DFT results

monoclinic hafnium dioxide (space group P2$_1$/c), Ba substitutional on Hf complexed with a W substitutional on Hf, charge -2, spin 1, about C1 symmetry, nucleus: O with 2 Hf at 2.05 to 2.07 Å and 1 W at 2.08 Å, 2.08 Å from the atom with the most spin; DD-PBE0 on HSE06 geometries; isotropic ¹⁷O hyperfine coupling a 2.65 MHz; axial ¹⁷O hyperfine coupling b (A∥ = a + 2b) 2.21 MHz; quadrupole coupling eQVzz/h of ¹⁷O -3.15 MHz; net spin on the atom (in its Voronoi cell) 0.071 electrons